Simulation summary

Calculations on SrPt2Sb2 (space group C2/m) with DFT-r2SCAN yield a maximum ρλ over the transport axes of 18.0 ×10⁻¹⁶ Ω m².